Formula; Space group; Functional; Result
ZnPd7As2; I4/mmm, #139; DFT-r2SCAN; "electrons per atom (filled shells, Pd 4d) 9.3; band centre from the Fermi level (filled shells, Pd 4d) -3.09 eV; electrons per atom (filled shells, Zn 3d) 10; band centre from the Fermi level (filled shells, Zn 3d) -6.94 eV; electrons per atom (filled shells, As 4s) 1.6; band centre from the Fermi level (filled shells, As 4s) -12.26 eV"
Hf2VCo3; R-3m; DFT-r2SCAN; "electrons per atom (filled shells, Hf 5d) 3.2; band centre from the Fermi level (filled shells, Hf 5d) -2.59 eV; electrons per atom (filled shells, V 3d) 4.0; band centre from the Fermi level (filled shells, V 3d) -2.27 eV; electrons per atom (filled shells, Co 3d) 7.9; band centre from the Fermi level (filled shells, Co 3d) -2.15 eV"